Simulation summary

compound	space group	system	theory	remark	result
ordered Mg0.5CdZn0.5SO	Amm2	-	PBE	-	S–neighbour distance averaged over the 2 closest atoms 2.366 Å
scandium orthoaluminate (100) surface	C2/m	6.2 Å thick	MACE-MPA-0 (machine-learned potential)	-	surface energy per unit area 0.47 J m-2
Co3Ir	P-6m2	neutral cobalt vacancy (next to 12 Co), 36-atom host supercell, Co-rich regime	r²SCAN	doubtful: it includes the strain energy of another functional's geometry	defect formation enthalpy ΔH_f 1.83 eV
Al6Te2SSe3	-	antimony incorporated on the selenium sublattice (site 2 of 2) in a sheet, sublattice concentration 1/9	HSEsol	-	ionization potential 5.87 eV